Calculated properties

Within r2SCAN+rVV10, Cs<sub>4</sub>O<sub>2</sub>F<sub>3</sub> (#15) is found to have an other spins edge below the valence band top of 0.45 eV and an other spins edge above the conduction band bottom of 2.72 eV.
Hf<sub>4</sub>C<sub>2</sub>BiS (#187) was studied in r2SCAN meta-GGA, where its reflectance (450 nm) equals 46 %, its reflectance (550 nm) equals 54 %, its reflectance (633 nm) equals 57 % and its reflectance (650 nm) equals 57 %.
Within r2SCAN+U, Mn<sub>6</sub>O<sub>7</sub>F<sub>5</sub> (#1) is found to have an other spins edge below the valence band top of 1.18 eV and an other spins edge above the conduction band bottom of 2.01 eV.
Within r2SCAN meta-GGA, TlPTeO<sub>5</sub> (#2) is found to have a mean Bader basin volume (Tl) of 31.4 Å³, a mean Bader basin volume (P) of 2.9 Å³, a mean Bader basin volume (Te) of 19.3 Å³ and a mean Bader basin volume (O) of 15.6 Å³.
Within r2SCAN+U, terbium iron borate (#152) is found to have an electrons per atom (filled shells, Tb 5d) of 1.1, a band centre from the valence band top (filled shells, Tb 5d) of -3.40 eV, an electrons per atom (filled shells, Fe 3d) of 5.6, a band centre from the valence band top (filled shells, Fe 3d) of -5.83 eV, an electrons per atom (filled shells, B 2p) of 1.0 and a band centre from the valence band top (filled shells, B 2p) of -4.80 eV.
Sr<sub>2</sub>Ag<sub>12</sub>In<sub>5</sub> intermetallic (#166) was studied in r2SCAN meta-GGA, where its plasma frequency equals 4.06 eV, its rms Fermi velocity equals 6.93 ×10⁵ m/s, its resistivity times mean free path equals 22.1 ×10⁻¹⁶ Ω m², its lowest plasma frequency equals 4.00 eV, its highest plasma frequency equals 4.18 eV and its resistivity times mean free path along best axis equals 21.3 ×10⁻¹⁶ Ω m².
MnPt<sub>3</sub> intermetallic (#194) was studied in r2SCAN meta-GGA, where its field gradient Vzz (Mn) equals 0.14 ×10²¹ V/m², its field gradient's asymmetry (Mn) equals 0.00, its quadrupole coupling size (Mn) equals 1.14 MHz and its highest NQR line (Mn) equals 0.341 MHz.
Fe2TiSn (P4/mmm) was studied in r2SCAN meta-GGA, where its colour CIELAB (L*) equals 78, its colour CIELAB (a*) equals 2, its colour CIELAB (b*) equals 8 and its colour CIELAB (C*) equals 8.
Within r2SCAN meta-GGA, Ti<sub>3</sub>WGa<sub>2</sub> intermetallic (#123) is found to have a plasma frequency of 2.86 eV, a rms Fermi velocity of 3.39 ×10⁵ m/s, a resistivity times mean free path of 21.5 ×10⁻¹⁶ Ω m², a lowest plasma frequency of 1.83 eV, a highest plasma frequency of 3.26 eV and a resistivity times mean free path along best axis of 17.1 ×10⁻¹⁶ Ω m².
cubic BaF2 (Fm-3m) was studied in GW (G0W0 from r2SCAN), where its computed band gap equals 10.45 eV. Measurements on BaF2 (Fm-3m) find a band gap of 11.0 eV (cubic fluorite).
Within r2SCAN meta-GGA, CuTlPS<sub>3</sub> (#14) is found to have an electron effective mass of 0.66 m_e.
Within r2SCAN+rVV10, K<sub>2</sub>Rb<sub>2</sub>OCl<sub>2</sub> (#139) is found to have an electron density of states mass of 0.46 m_e, an effective density of conduction states at 300 K of 7.9e+18 per cm³, a distance to the next conduction band of 1.48 eV, a hole mass of 1.8 m_e, a hole density of states mass of 6.2 m_e and an effective density of valence states at 300 K of 3.9e+20 per cm³.
RhPtAuIn intermetallic (#47) was studied in r2SCAN meta-GGA, where its formation energy equals -0.28 eV/atom.
Within r2SCAN+rVV10 shifted to the HSE06 gap, BiSbS<sub>3</sub> (#12) is found to have a refractive index at 589 nm (at 7° from a) of 3.76, a refractive index at 589 nm (nearly perpendicular to the ab plane) of 4.40 and a refractive index at 589 nm (along b) of 4.68.
Within r2SCAN meta-GGA, Na6VH8 (Fm-3m) is found to have a largest spin moment within a sphere of 1.84 μB.
Within r2SCAN+rVV10, C<sub>12</sub>H<sub>8</sub>CdN<sub>2</sub>O<sub>4</sub>S (#113) is found to have an energy above hull of 310 meV/atom, a cohesive energy of 5.11 eV/atom and a density of 1.92 g/cm³.
Within r2SCAN+rVV10, La<sub>2</sub>U<sub>2</sub>Se<sub>9</sub> (lanthanum uranium selenide) (#51) is found to have a wavelength (dip in reflectance) of 520 nm and a reflectance (dip in reflectance) of 28 %.
Mn2GaCrO6 (P1) was studied in r2SCAN+U, where its field gradient Vzz (Ga) equals 2.90 ×10²¹ V/m², its field gradient's asymmetry (Ga) equals 0.71, its quadrupole coupling size (Ga) equals 12.0 MHz, its highest NQR line (Ga) equals 6.47 MHz, its field gradient Vzz (Cr) equals 1.04 ×10²¹ V/m² and its field gradient's asymmetry (Cr) equals 0.96.
Within r2SCAN meta-GGA, ZrTi<sub>2</sub>Pd intermetallic (#123) is found to have a field gradient Vzz (Zr) of 2.99 ×10²¹ V/m², a field gradient's asymmetry (Zr) of 0.00, a quadrupole coupling size (Zr) of 12.7 MHz, a highest NQR line (Zr) of 3.82 MHz, a field gradient Vzz (Ti) of 1.65 ×10²¹ V/m² and a field gradient's asymmetry (Ti) of 0.00.
Within r2SCAN+rVV10, palladium acetate (#11) is found to have a mean Bader basin volume (Pd) of 15.9 Å³, a mean Bader basin volume (H) of 6.6 Å³, a mean Bader basin volume (C) of 8.0 Å³ and a mean Bader basin volume (O) of 15.3 Å³.
Li2Cd2O3 (C2/m) was studied in r2SCAN meta-GGA, where its electron density of states mass equals 0.33 m_e, its effective density of conduction states at 300 K equals 4.7e+18 per cm³, its hole mass equals 0.86 m_e, its hole density of states mass equals 2.1 m_e, its effective density of valence states at 300 K equals 7.5e+19 per cm³ and its distance to the next valence band equals 0.56 eV.
C<sub>7</sub>H<sub>8</sub>N<sub>4</sub>S (#4) was studied in r2SCAN+rVV10, where its electrons per atom (filled shells, C 2p) equals 2.6, its band centre from the valence band top (filled shells, C 2p) equals -5.66 eV, its electrons per atom (filled shells, H 1s) equals 0.7, its band centre from the valence band top (filled shells, H 1s) equals -6.04 eV, its electrons per atom (filled shells, N 2p) equals 3.2 and its band centre from the valence band top (filled shells, N 2p) equals -5.10 eV.
BaPd3As2 (C2/m) was studied in r2SCAN meta-GGA, where its permittivity at 633 nm (ε1) equals -2.9 and its permittivity at 633 nm (ε2) equals 11.
Within r2SCAN+rVV10, H<sub>2</sub>Te<sub>2</sub>O<sub>3</sub>F<sub>4</sub> (#43) is found to have an electrons per atom (filled shells, H 1s) of 0.3, a band centre from the valence band top (filled shells, H 1s) of -6.07 eV, an electrons per atom (filled shells, Te 5s) of 1.5, a band centre from the valence band top (filled shells, Te 5s) of -7.44 eV, an electrons per atom (filled shells, Te 5p) of 1.7 and a band centre from the valence band top (filled shells, Te 5p) of -4.06 eV.